[GGA-PBEsol] (010) ordered Ta0.5Nb0.5P surface [Pc, monoclinic], 9.4-Å-thick slab: surface energy per unit area = 2.54 J m-2
[PET-OMat-S (machine-learned potential)] Fe8SnGeSi6 [R3]: formation enthalpy = -0.29 eV per atom
[r²SCAN] SnSi11 [Cm], neutral Sn-on-Si antisite (site 7 of 11), 36-atom cell: calculated largest energy gap near the Fermi level = 0.249 eV, calculated highest occupied to lowest unoccupied eigenvalue gap = 0.249 eV
[GGA-PBEsol] (10-10) CoAgSb2 surface [P-3m1, trigonal], 10.4-Å-thick slab (remark: doubtful: it includes the strain energy of another functional's geometry): surface energy per unit area = 0.95 J m-2
[GGA-PBE] WMoS4 [P-6m2], Cl substituting for S (next to 3 W), 1 in 16 (remark: doubtful): net μ_spin per cell = 0.133 μ_B, maximum site-projected spin moment = 0.037 μ_B
[HSE06@PBE] alpha-bismuth triselenide: calculated smallest direct gap = 0.518 eV [lab value: band gap = 0.27 eV (tetradymite, 298 K)]
[MEAM (force field)] (10-10) w-aluminium nitride surface, 10.7-Å-thick slab: surface energy per unit area = 1.61 J m-2
[optB88-vdW] PbMgSSe [R3m], (11-20) surface, 8.0 Å film (remark: doubtful: it includes the strain energy of another functional's geometry): surface energy per unit area = 0.54 J m-2
[GGA-PBE] Ba2TaSnO6 [P4/mmm, tetragonal], Bi replacing Ta (Bi_{Ta}), 1 out of 4: ΔE_sub = 3.67 eV
[LAK] B2NAs [C2/m, monoclinic], biaxially strained by +3% in the ordered crystal's own (010) plane: density of states within about 0.4 eV of the Fermi energy = 0.108 states/eV per atom
[LDA] sodium hexafluoroarsenate(V) [Fm-3m, cubic]: calculated smallest direct gap = 4.941 eV
[HSE03] V2TaNbO8 [Pmm2, orthorhombic]: magnetic moment per atom = 0.33 μB per atom
[GGA-PBE] Hf2Au, (001) surface slab, with a thickness of about 12 Å: density of states within about 0.2 eV of the Fermi energy = 1.378 states/eV per atom
[GGA-PBEsol] BiSbSe3, neutral Se vacancy (V_{Se}) (next to 3 Bi and 3 Sb) in a sheet, 35 atoms per supercell, pure elements as reference: E_f = 1.82 eV
[PET-MAD-S 1.6 (machine-learned potential)] NbVN2 [P3m1, trigonal]: lowest zone-centre optic mode frequency (negative when imaginary) = 112.0 cm⁻¹
[vdW-DF] (001) FeCoNi surface [P2/m, monoclinic], 6.1-Å-thick slab: density of states within about 0.2 eV of the Fermi energy = 1.111 states/eV per atom, electron spin polarization in an energy window around EF = -72.78 %, maximum site-projected spin moment = 2.821 μ_B
[GGA-PBEsol] ZrO2 [P42/nmc], (100) surface, 10.8 Å film: calculated energy gap = 3.46 eV [lab value: bulk ZrO2 (tetragonal, P42/nmc): band gap = 5.8 eV]
[HSE06@PBE] (010) B4N3P surface [Cm, monoclinic], 5.4-Å-thick slab: calculated smallest direct gap = 3.830 eV
[PET-MAD-S 1.6+D3(BJ) (machine-learned potential)] MoSSe [P-3m1, trigonal], 2D form, 1L: energy of cleavage = 0.44 J m-2
[HSE] (10-10) lithium chloride surface [P63mc, hexagonal], 3.4-Å-thick slab: IP = 8.63 eV
[PBE+D3(BJ)] rhombohedral molybdenum(IV) sulfide, 2D form, layer count 4 (remark: doubtful): electron affinity = 4.17 eV [lab value: MoS2 (P63/mmc): electron affinity = 4 eV]
[r²SCAN] (110) TiSnS4 surface [Imma, orthorhombic], 5.1-Å-thick slab (remark: doubtful: it includes the strain energy of another functional's geometry): surface energy per unit area = 0.35 J m-2
[GGA-PBE] ordered Zr0.25Ti0.75N [C2/m, monoclinic]: volume = 10.2 Å3/atom
[r²SCAN] Zr3GeO8 [I-42m, tetragonal], neutral O vacancy (V_{O}) (3-fold site), supercell size: 24 atoms: calculated largest energy gap near the Fermi level = 2.673 eV, calculated highest occupied to lowest unoccupied eigenvalue gap = 1.052 eV